{"formula": "CaPd2Bi", "sg": "Fm-3m", "xc": "r²SCAN", "reflectance (λ = 450 nm) [%]": 52, "reflectance (λ = 550 nm) [%]": 61, "reflectance (λ = 633 nm) [%]": 51, "reflectance (λ = 650 nm) [%]": 47}